Computed values

| crystal | space group | method | remark | total-energy difference E − E_I4/mmm [meV atom⁻¹] |
|---|---|---|---|---|
| Ir3Ru | Pm-3m | DFT-HSE06 | doubtful: it includes the strain energy of another functional's geometry | -2.64 |